DFT results

At the r²SCAN level, AlTi3N2 MAX phase shows an Eliashberg coupling constant λ of 0.52, a proportion of the total e-ph coupling strength λ carried by the three lowest-lying branches of 9 %, a superconducting critical temperature Tc of 3.4 K, a superconducting critical temperature Tc (anisotropic calculation) of 4.1 K, a Tc (McMillan) of 3.9 K and a critical temperature Tc estimated with the Allen–Dynes equation of 4.0 K. According to PBEsol+SOC, dihafnium sulfide (Hf2S) (P-3m1, No. 164) has an Eliashberg coupling constant λ of 0.19, a proportion of the total e-ph coupling strength λ carried by the three lowest-lying branches of 37 %, a superconducting critical temperature Tc of 0.00 K, a superconducting critical temperature Tc (anisotropic calculation) of 0.00 K, a phonon-enhanced Sommerfeld coefficient of 2.0 mJ/(K² mol of formula units) and a D(EF) including both spins of 0.24 per eV per atom. At the r²SCAN level, half-Heusler MgPdSb shows an Eliashberg coupling constant λ of 0.35, a proportion of the total e-ph coupling strength λ carried by the three lowest-lying branches of 50 %, a superconducting critical temperature Tc of 0.00 K, a superconducting critical temperature Tc (anisotropic calculation) of 0.00 K, a phonon-enhanced Sommerfeld coefficient of 3.8 mJ/(K² mol of formula units) and a D(EF) including both spins of 0.40 per eV per atom. At the r²SCAN level, Al1 Ca1 Si1 Zn2 (Imm2, No. 44) shows an Eliashberg coupling constant λ of 0.27, a proportion of the total e-ph coupling strength λ carried by the three lowest-lying branches of 29 %, a superconducting critical temperature Tc of 0.00 K, a superconducting critical temperature Tc (anisotropic calculation) of 0.00 K, a phonon-enhanced Sommerfeld coefficient of 3.2 mJ/(K² mol of formula units) and a D(EF) including both spins of 0.21 per eV per atom. According to r²SCAN, Al1 Ge1 Sc1 (Cmcm, No. 63) has an Eliashberg coupling constant λ of 0.33, a proportion of the total e-ph coupling strength λ carried by the three lowest-lying branches of 27 %, a superconducting critical temperature Tc of 0.00 K, a superconducting critical temperature Tc (anisotropic calculation) of 0.11 K, a phonon-enhanced Sommerfeld coefficient of 3.0 mJ/(K² mol of formula units) and a D(EF) including both spins of 0.32 per eV per atom. At the PBEsol level, FeCo4Ni4 (I4/mmm) shows a λep (minority spin) of 0.44 and a minority-spin transport electron-phonon coupling constant of 0.48. According to r²SCAN, In7 Pd3 (Im-3m, No. 229) has an Eliashberg coupling constant λ of 0.26, a proportion of the total e-ph coupling strength λ carried by the three lowest-lying branches of 9 %, a superconducting critical temperature Tc of 0.00 K, a superconducting critical temperature Tc (anisotropic calculation) of 0.00 K, a phonon-enhanced Sommerfeld coefficient of 6.1 mJ/(K² mol of formula units) and a D(EF) including both spins of 0.20 per eV per atom. At the PBEsol+SOC level, ZrSiTe (P4/nmm) shows an Eliashberg coupling constant λ of 0.09, a proportion of the total e-ph coupling strength λ carried by the three lowest-lying branches of 25 %, a superconducting critical temperature Tc of 0.00 K, a superconducting critical temperature Tc (anisotropic calculation) of 0.00 K, a phonon-enhanced Sommerfeld coefficient of 0.71 mJ/(K² mol of formula units) and a D(EF) including both spins of 0.09 per eV per atom.